Simulation summary

* AuSn (P21/m): WC D(E) averaged from about 0.2 eV below to about 0.2 eV above E$_{F}$ 0.406 states/eV per atom, mean Fermi speed 9.597 10⁵ m/s
* titanium molybdenum carbide (Ti$_{3}$MoC$_{4}$) (R-3m, #166): DFT (r2SCAN) D(E) averaged from about 0.2 eV below to about 0.2 eV above E$_{F}$ 0.261 states/eV per atom, arithmetic mean of the Voigt and Reuss shear moduli 208.0 GPa, Young's modulus E in the Hill approximation 502.3 GPa, elastic constant C$_{11}$ 565.1 GPa, elastic constant C$_{12}$ 137.3 GPa, elastic constant C$_{13}$ 156.1 GPa
* Ba-Ir-Rh-In compound BaIrRh$_{2}$In$_{4}$ (R-3m, #166), (11-20) biaxial strain, ε = +4.5%: r²SCAN+SOC D(E) averaged from about 0.2 eV below to about 0.2 eV above E$_{F}$ 0.556 states/eV per atom
* Co-Pt-Al compound Co$_{4}$PtAl$_{3}$ (P4mm, #99): AM05 D(E) averaged from about 0.2 eV below to about 0.2 eV above E$_{F}$ 0.715 states/eV per atom, near-E$_{F}$ spin polarization -39.16 %, highest spin moment of any atom 1.735 Bohr magnetons
* Ta-Mn-Ga compound TaMn$_{2}$Ga (Fm-3m, #225): AM05 D(E) averaged from about 0.2 eV below to about 0.2 eV above E$_{F}$ 0.796 states/eV per atom, mean Fermi speed 2.175 10⁵ m/s, near-E$_{F}$ spin polarization -90.36 %, highest spin moment of any atom 1.106 Bohr magnetons
* Hf-Ag-Cu-Al compound HfAgCuAl (F-43m, #216): DFT (LDA) D(E) averaged from about 0.2 eV below to about 0.2 eV above E$_{F}$ 0.316 states/eV per atom, mean Fermi speed 7.389 10⁵ m/s
* Cu-Au-In compound CuAu$_{2}$In$_{2}$ (P-3m1, #164): v2-sregTM D(E) averaged from about 0.2 eV below to about 0.2 eV above E$_{F}$ 0.237 states/eV per atom
* Sc-Hf-Co-Ni compound ScHfCoNi (F-43m, #216): hybrid DFT (HSE06) D(E) averaged from about 0.2 eV below to about 0.2 eV above E$_{F}$ 0.519 states/eV per atom, mean Fermi speed 5.392 10⁵ m/s
* Mg2HfGa (P4/mmm): MS2 D(E) averaged from about 0.2 eV below to about 0.2 eV above E$_{F}$ 0.417 states/eV per atom, mean Fermi speed 5.331 10⁵ m/s
* AgCu2In5 (Cm), -2.4% biaxial strain in the (001) plane: r²SCAN+SOC (remark: doubtful: the k-mesh, or the interpolation on it, may be too coarse) D(E) averaged from about 0.2 eV below to about 0.2 eV above E$_{F}$ 0.324 states/eV per atom
* barium silver mercury antimonide (Ba$_{2}$AgHg$_{4}$Sb$_{3}$) (P-4m2, #115), fixed Ba$_{2}$AgAu$_{4}$Sb$_{3}$ cell: hybrid DFT (HSE06) (remark: doubtful) D(E) averaged from about 0.2 eV below to about 0.2 eV above E$_{F}$ 0.301 states/eV per atom
* In$_{3}$BSb$_{4}$ (R-3m, #166), at 6 GPa: DFT (LDA) D(E) averaged from about 0.2 eV below to about 0.2 eV above E$_{F}$ 0.482 states/eV per atom